Formula & System & Functional & Remark & Result \\
\hline
bare Ru(0001) slab & reaction [C6H17N2Si]* + HfCp2Me2 → Me* + [C6H17N2Si]Hf(C5H5)2Me* (HfCp2Me2 = bis(cyclopentadienyl)dimethylhafnium) at a full inhibitor layer of bis(dimethylamino)dimethylsilane (bound by SiMe2(NMe2)2 → SiC6H17N2* + ½ H2; 1.9 per nm²), supercell area 1.57 nm², p$_{gas}$ = 10 Pa & transition-state theory on optB88-vdW//r2SCAN+rVV10 & not checked against measurements; an unconfirmed saddle; with estimated vibrations & log10 of the rate constant of the reaction from the adsorbed state in s⁻¹ (250 °C) -9.4 \\
amorphous HfO$_2$ film surface with an areal OH density of 6.7/nm² & reaction [C4H7O2]* + HfCl4 → Cl* + [C4H7O2]HfCl3* at a full inhibitor layer of butanoic acid (bound by nPrCOOH + OH* → C4H7O2* + H2O; 5.0 per nm²), lateral cell area: 1.19 nm² & HSE06-D3(BJ)//r2SCAN+rVV10 & not checked against measurements; in the adsorbed product the ligand only bridges to the surface; one patch of a glass that a learned potential made & reaction energy (from the separated reactants to the adsorbed products) -0.27 eV \\
bare TiN(100) slab & reaction TiI4 → TiI3* + I* at a full inhibitor layer of butanethiol (bound by BuSH → C4H9S* + ½ H2; 5.6 per nm²), supercell area 1.78 nm², p$_{gas}$ = 10 Pa & transition-state theory on r2SCAN+rVV10 & not checked against measurements; from a constrained structure, not a true saddle; its electronic state is in doubt; the inhibitors move aside, over an unknown barrier; the reference layer relaxed to a lower form; with estimated vibrations & Arrhenius activation energy of the reaction from the adsorbed state (400 °C) 3.38 eV; log10 of the prefactor of the reaction from the adsorbed state in s⁻¹ (400 °C) 12.3; log10 of the rate constant of the reaction from the adsorbed state in s⁻¹ (400 °C) -13.0; log10 of the reaction probability per collision (400 °C) -28.0 \\
Cu2O(100) with 5.6 bridging OH per nm² (a model of copper's native oxide), carrying the product of O-H* + RuCpEt(CO)2 → O-RuEt(CO)2* + CpH & reaction RuEt(CO)2* + H2 → RuH(CO)2* + C2H6, lateral cell area: 1.43 nm² & HSE06-D3(BJ)//r2SCAN+rVV10 & not checked against measurements; the precursor's own reaction is doubtful & reaction energy (from the separated reactants to the separated products) 0.47 eV; reaction energy (from the separated reactants to the separated products, with the surface annealed) -0.57 eV \\